DFT results

Measurements on NaBeSb (Ni2In type, P63/mmc) find a density of 3.71 g/cm³ (directly measured density). r2SCAN gives NaBeSb (P6̄m2, hexagonal) a density of 3.58 g/cm³ and an energy above competing phases of 28 meV/atom.